Computed values

rutile TiO2 with 2 Al for Ti and 1 O vacancy in 8 formula units (lowest arrangement found, (101) film at -2% biaxial strain, space group P1, the ideal rutile cell's axes, single domain at 0 K and fixed strain) was studied in r²SCAN+rVV10 with PBEsol's Born charges and ε∞ (remark: this method missed its lab check; r2SCAN+rVV10 missed a lab check of how strain shifts anatase's soft mode; undoped rutile TiO2 comes out much too soft), where its polarisation response to a 1 MV/cm field normal to the film, in the more polarisable sense equals 5.05 μC/cm² and its capacitive energy density at 1 MV/cm (E ⊥ film plane, softer bias direction) equals 2.51 J/cm³.